Computed values

## MgCdZn2O4 (space group R3m), +2.25% biaxial strain in the (11-20) plane
GGA-PBEsol results
c-axis lattice parameter: 33.61 Å
density: 5.253 g/cm^3
mean nearest-neighbour (NN) spacing: 2.005 Å
shortest Zn–neighbor distance in the first coordination shell: 1.975 Å
maximum distance from Zn to its first-shell neighbors: 2.026 Å
lattice strain Δd/d0 of the (11-20) planes: -2.218 %